| formula | system | method | remark | ¹¹⁵In quadrupolar coupling constant C_Q [MHz] |
|---|---|---|---|---|
| a-InGaZnO$_{4}$ (cooling rate 270 K/ps) | In atom (bonded to 5 O; 3.74 Å from the defect) at interstitial H (charge -1; as a hydroxyl; nearest metals Ga at 2.5 Å, In at 2.7 Å, Zn at 3.0 Å, In at 3.4 Å and In at 3.5 Å) | LAK on r2SCAN geometries | such values missed their lab check, which had only other elements; a learned potential made the glass; it may ionize in a larger cell; metals trap two of the electrons, and in HSE06 such forms are almost never as stable as charge +1 | -232 |